Computed values

hybrid DFT (HSE06) predicts that BaAl4O7 (C2/c) has a calculated least direct gap of 5.43 eV, a density of 3.58 g/cm³ and an energy above competing phases of 0 meV/atom.
hybrid DFT (HSE06) gives ilmenite-type LiAsO3 a calculated least direct gap of 6.06 eV and a calculated band gap with spin-orbit coupling of 5.85 eV.
hybrid DFT (HSE06) predicts that Sb8Te9 (R-3m, no. 166) has a calculated least direct gap of 0.07 eV and a calculated band gap with spin-orbit coupling of 0.00 eV.
DFT (r2SCAN) predicts that Sr4Al6MoO16 (I-4m2, no. 119) has a calculated least direct gap of 3.93 eV.